Computed values

r2SCAN meta-GGA gives a (101)-oriented surface of CsTlBa2V2O8 (P21) a surface energy of 0.34 J/m2.
r2SCAN meta-GGA gives Mg2OS (Pmmn) an electronic permittivity by r2SCAN of 4.14.